Calculated properties

1. hexagonal ZrSe2 (No. 187), 2D sheet, 5 monolayers: rev-vdW-DF2 mean density of states in a window of roughly ±0.2 eV centred on E_F 0.328 states/eV per atom
2. orthorhombic Pb3SnSeTe3 (No. 25), neutral Te_Sn, supercell size: 32 atoms, reference: pure elements: OFR2 (remark: doubtful: it includes the strain energy of another functional's geometry) energy of formation 1.4 eV